Calculations on tetragonal PbLa<sub>2</sub>Se<sub>4</sub> (I-42d) with HSE06 yield a calculated E<sub>g</sub>^dir of 2.54 eV and a calculated E<sub>gap</sub> with SO coupling of 2.13 eV. Measurements on PbLa2Se4 (I-43d) find a band gap of 1.26 eV (p-type).